Calculated properties

Ag2CdSnSeS3 (#8); r2SCAN+rVV10 and r2SCAN; second-order elastic constant C46: 0.1 GPa
Ag2GeTeO6 (#163), at 300 kelvin; DFT-r2SCAN; ω at 50% κ_ph accumulation (100 nm grains): 174 cm^-1; ω at 90% κ_ph accumulation (100 nm grains): 346 cm^-1